Computed values

SnGe7Se8 in Cm, Cl substituting for Se (site 6 of 6), 1 in 16
functional: PET-OMat-S (machine-learned potential)
remark: doubtful: it includes the strain energy of another functional's geometry
substitutional energy: -0.3 eV

AlVC2 in R3m, rhombohedral, (11-20) surface, 6.5 Å slab
functional: LDA
remark: doubtful: it includes the strain energy of another functional's geometry
E_surf: 2.3 J/m^2

Li2VAlO4 in Pmmn, orthorhombic
functional: r2SCAN+D3(BJ)-ATM
highest spin moment of any atom: 1.448 Bohr magnetons

hafnium germanate in I-4m2, tetragonal
functional: HSE06@PBE
computed lowest direct bandgap: 5.103 eV

germanium monosulfide in R3m, rhombohedral, ultrathin sheet, 1 ML
functional: rev-vdW-DF2
average distance from each atom to its closest neighbor: 2.420 Å
thickness d from the bottommost to the topmost atom: 1.365 Å
lattice constant a: 3.460 Å

lithium chloride in Immm, orthorhombic, S on the Cl site, +1.5% biaxial strain in the (110) plane, 1/27 doping
functional: PBEsol+D3(BJ)
cell spin magnetic moment: 1 Bohr magnetons
highest spin moment of any atom: 0.508 Bohr magnetons

Pb3Se2Te in P2_1/m, monoclinic, (010) surface, 8.8 Å slab
functional: HSE06
ionization energy: 5.1 eV

W2MoN3 in P3m1, neutral Mo vacancy (site 2 of 2), 48-atom cell
functional: r²SCAN
density of states within about 0.4 eV of the Fermi energy: 0.581 states/eV per atom

MgCd3ZnTe5 in R3m, (11-20) surface, 4.5 Å film
functional: PBEsol+D3(BJ)
electron affinity (EA): 3.0 eV

ordered NaTa0.75Nb0.25O3 in Im-3m, cubic
functional: SevenNet-0 (machine-learned potential)
remark: doubtful: the cell and its end members may not have kept one structure
mixing energy relative to NaTaO3 and NaNbO3 in the Pm-3m structure: 0.714 meV atom⁻¹

BiSbSeTe2 in C2/m, monoclinic, ultrathin sheet, 1 ML
functional: r2SCAN+rVV10
ionization energy: 5.3 eV

In6P2As3Sb in Cm, monoclinic
functional: PBE
K_0: 49 GPa

TiW2CN2 in P-6m2
functional: PBEsol
density of states within about 0.2 eV of the Fermi energy: 0.247 states/eV per atom
G_H: 269.0 GPa
Hill-averaged Young's modulus: 647.9 GPa
single-crystal elastic constant C11: 712.2 GPa
single-crystal elastic constant C12: 204.2 GPa
single-crystal elastic constant C13: 147.5 GPa

cubic VFeSb, (110) surface, 6.1 Å slab
functional: PBE
remark: doubtful: it includes the strain energy of another functional's geometry
E_surf: 1.8 J/m^2

PdPt in P4/nmm, tetragonal, (100) surface, 5.5 Å slab
functional: PET-OMAD-S (machine-learned potential)
E_surf: 2.1 J/m^2

ordered Ge0.7Si0.3 in R3m, rhombohedral, P on the Si site (site 2 of 3), 1 out of 12
functional: r²SCAN
computed energy of the lowest unoccupied state relative to the highest occupied state: 0.000 eV